Calculated properties

a free-standing (11-20) film of 6 cation layers cut from α (corundum, R-3c) Ga2O3 (indexed on a 5.0 × 5.0 × 13.4 Å cell, with 2 H2O taken up on each face per 39 Å² cell) was studied in r²SCAN on r²SCAN+rVV10 geometries (remark: not checked against measurements), where its energy relative to the bulk β (C2/m) phase and free H2O at 0 K equals 85.2 meV per cation and its energy of the crystal that it was cut from relative to the bulk β (C2/m) phase equals 28.6 meV per cation.